Calculated properties

| Crystal | Space group | System | Theory | Result |
|---|---|---|---|---|
| WNbCN | Cm, no. 8 | neutral V$_{\mathrm{W}}$ defect (site 2 of 2), 24-atom cell | DFT (r2SCAN) | mean outward shift of the defect site's first shell of neighbours 0.149 Å; largest shift of a host atom 0.183 Å |
| NiPt$_{3}$ | Pmmm, no. 47 | (110) slab, 8.8 Å film | r2SCAN+rVV10 | work function 5.47 eV |
| AlIn$_{3}$P$_{4}$ | R-3m, no. 166 | (11-20) slab, 3.8 Å film | DFT (r2SCAN) | electron affinity 4.61 eV |
| EuMg2H6 | P4/mmm | neutral H vacancy (14-fold site), 36-atom cell | hybrid DFT (HSE06) | computed gap between filled and empty levels 0.000 eV; largest spin moment on one atom 6.726 μB |